- La3Bi2S [P-3m1], (11-20) surface, 4.5 Å film: r²SCAN+SOC (remark: doubtful: it includes the strain energy of another functional's geometry) E_surf 0.8 J/m²
- Co5Ni2(001) surface [C2/m], 5.4 Å slab: EAM (force field) E_surf 3.2 J/m²
- SrCuZn3(100) surface [Cmcm], 6.0 Å slab: HSE06 (remark: doubtful: it includes the strain energy of another functional's geometry) E_surf 0.7 J/m²
- BaMgAuZn(11-20) surface [R3m], 7.0 Å slab: r2SCAN E_surf 0.7 J/m²
- IrCo2NiGa4(10-10) surface [R-3m], 4.7 Å slab: r2SCAN E_surf 1.5 J/m²
- TiCu2Al4(11-20) surface [R3m], 5.6 Å slab: rev-vdW-DF2 (remark: doubtful: it includes the strain energy of another functional's geometry) E_surf 1.3 J/m²
- CaHfO3 [R-3], (11-20) surface, 11.0 Å film: PBEsol E_surf 1.3 J/m²
- CdIn4As4Se [R3m], (11-20) surface, 6.5 Å film: PBEsol E_surf 0.5 J/m²
- In5N2As2Sb(11-20) surface [R3m], 6.0 Å slab: PBEsol E_surf 0.4 J/m²
- LaY3In2(110) surface [Pmc2_1], 4.7 Å slab: PBEsol E_surf 1.2 J/m²
- PtAu2(0001) surface [P-3m1], 14.1 Å slab: PET-OMat-S (machine-learned potential) E_surf 0.8 J/m²
- CaMg4Ag2 [P42/mnm], (001) surface, 4.5 Å film: r2SCAN E_surf 0.8 J/m²
- TiPdZn2 [F-43m], (110) surface, 6.5 Å film: HSE06 (remark: doubtful: it includes the strain energy of another functional's geometry) E_surf 1.6 J/m²
- NbRuP(010) surface [Pnma], 5.6 Å slab: PBEsol E_surf 2.9 J/m²
- TaRuRhGa(100) surface [I-4m2], 6.2 Å slab: PET-OMAD-S (machine-learned potential) E_surf 2.3 J/m²
- Mg3RhAl3Si2 [P-62m], (10-10) surface, 11.6 Å film: optB88-vdW (remark: doubtful: it includes the strain energy of another functional's geometry) E_surf 0.9 J/m²
- SrIn2I4(100) surface [C2/m], 6.1 Å slab: PBEsol E_surf 0.1 J/m²
- chromium disilicide (CrSi2) [Fddd], (010) slab, 9.5 Å slab: PBEsol E_surf 2.3 J/m²
- NaFeO6I [P312], (11-20) surface, 10.0 Å film: PBEsol+U (remark: doubtful: it includes the strain energy of another functional's geometry) E_surf 0.7 J/m²
- IrPdSi2(010) surface [P2_1/m], 3.5 Å slab: HSE06 (remark: doubtful: it includes the strain energy of another functional's geometry) E_surf 1.8 J/m²
- LaPtAlSi2 [I4mm], (100) surface, 8.7 Å film: HISS (remark: doubtful: it includes the strain energy of another functional's geometry) E_surf 1.1 J/m²
- ZrZn2Sb(100) surface [I-4m2], 6.0 Å slab: PET-MAD-S 1.6 (machine-learned potential) E_surf 1.2 J/m²
- TiGeO4(100) surface [I-4m2], 5.6 Å slab: rigid-ion Morse (force field) E_surf 1.6 J/m²
- Sb4Te3(11-20) surface [R-3m], 6.5 Å slab: HSE06 (remark: doubtful: it includes the strain energy of another functional's geometry) E_surf 0.4 J/m²